First-principles data

| Crystal | Symmetry | Method | Result |
|---|---|---|---|
| Ba2AlSbS5 | Pnma | r2SCAN+rVV10 | conduction-band effective mass along b 0.61 m0; conduction-band effective mass along c 0.81 m0; me* along a 1.3 m0 |
| Rb2Er2ZrS6 | C2/m | r2SCAN+rVV10 | conduction-band effective mass along b 0.48 m0; electron effective mass perpendicular to the bc plane 0.82 m0; conduction-band effective mass along c 1.7 m0 |
| Sr2CaSe3 | Immm | r2SCAN+rVV10 | me* along a 0.39 m0; conduction-band effective mass along c 0.40 m0; conduction-band effective mass along b 0.41 m0 |
| KPbPtBr6 | P1 | r2SCAN+rVV10 | effective electron mass at 8° to the ab-plane normal 0.86 m0; me* (3° from [1−10]) 1.1 m0; me* (9° from [110]) 2.6 m0 |
| NaClO2·3H2O | P-1 | r2SCAN+rVV10 | me* at 5° from a 0.90 m0; effective electron mass along a direction 15° from [010] 6.6 m0 |
| Zn3SbI3 | Pm | r2SCAN+rVV10 | conduction-band effective mass along b 0.20 m0; effective electron mass at 19° to the ab-plane normal 0.26 m0; me* at 19° from a 0.28 m0 |
| Fr2RbNiF6 | I4/mmm | r2SCAN+U | electron mass m* in the basal (ab) plane 3.3 m0 |
| LaHfNbO6 | P-31c | r2SCAN meta-GGA | electron mass m* in the basal (ab) plane 5.1 m0; conduction-band effective mass along c 7.6 m0 |
| La2SF4 | R-3m | r2SCAN meta-GGA | electron mass m* in the basal (ab) plane 3.7 m0; conduction-band effective mass along c 5.7 m0 |
| Cs3LaNp2Se6 | C2/m | r2SCAN+rVV10 | conduction-band effective mass along b 0.39 m0; me* along a 0.39 m0; electron effective mass perpendicular to the ab plane 0.65 m0 |
| Cu2CoSiS4 | Pmn2_1 | r2SCAN meta-GGA | me* along a 2.8 m0; conduction-band effective mass along c 9.7 m0; conduction-band effective mass along b 14 m0 |
| C16H16BLiO20 | I-4 | r2SCAN+rVV10 | electron mass m* in the basal (ab) plane 41 m0; conduction-band effective mass along c 48 m0 |
| Rb3H6TeO6Cl3 | R-3c | r2SCAN meta-GGA | electron mass m* in the basal (ab) plane 1.0 m0; conduction-band effective mass along c 0.88 m0 |
| CaCd4F10 | I4/mmm | r2SCAN meta-GGA | electron mass m* in the basal (ab) plane 0.44 m0; conduction-band effective mass along c 0.72 m0 |
| FeNbO4 (iron(III) niobate) | I-4m2 | r2SCAN+U | electron mass m* in the basal (ab) plane 0.39 m0 |
| SrAl2Se4 | Cccm | r2SCAN+rVV10 | me* along a 0.42 m0; conduction-band effective mass along c 0.49 m0; conduction-band effective mass along b 1.2 m0 |
| C13H11N3OS | P-1 | r2SCAN+rVV10 | effective electron mass along a direction 12° from [010] 4.8 m0; electron m* at 12° relative to the c axis 9.9 m0; CB effective mass me* at 10° from the a* direction 23 m0 |
| AgPdF4 | P2_1/c | r2SCAN meta-GGA | conduction-band effective mass along b 1.9 m0; me* (3° from [10−1]) 2.1 m0; me* (4° from [101]) 3.3 m0 |
| CaMn5Br12 | C2/m | r2SCAN+U+rVV10 | conduction-band effective mass along b 1.1 m0; me* along a 1.1 m0 |
| NdAsO4 | I41/a | r2SCAN meta-GGA | electron mass m* in the basal (ab) plane 0.65 m0; conduction-band effective mass along c 1.0 m0 |
| Sr2AgTcO6 | P2_1/c | r2SCAN meta-GGA | electron m* at 17° relative to the c axis 0.88 m0; conduction-band effective mass along b 1.9 m0; CB effective mass me* at 17° from the a* direction 4.5 m0 |
| Cs3MnBr7 | P4/mbm | r2SCAN+U+rVV10 | electron mass m* in the basal (ab) plane 32 m0; conduction-band effective mass along c 1.5 m0 |
| KNaSO4 | P3m1 | r2SCAN meta-GGA | electron mass m* in the basal (ab) plane 0.58 m0; conduction-band effective mass along c 0.53 m0 |
| Sr8MgMn6O20 | P1 | r2SCAN+U | me* along a 2.2 m0 |